Simulation summary

Formula  Space group  Functional  Refractive index at long wavelengths  Electronic permittivity  Refractive index at 589 nm  Birefringence at long wavelengths  Birefringence at 589 nm  Onset of direct absorption at 1 per μm [eV]
K5NaO2Se  P4/mmm  r2SCAN+rVV10 shifted to the HSE06 gap  1.74  3.03  2.02  0.017  0.024  2.04